CaTi2N3 (space group P-3m1) by isotropic Eliashberg theory in PBEsol => superconducting critical temperature Tc from the isotropic Eliashberg equations 7.0 K
NbMoSe4 (space group P-6m2), gap: HSE06, wavelength: 450, period: 100, width: 30, height: 150 by Meep, on r2SCAN => extinction ratio of the wire-grid polariser at a wavelength of 450 nm 23.9 dB, transmittance of the wire-grid polariser at a wavelength of 450 nm 76 %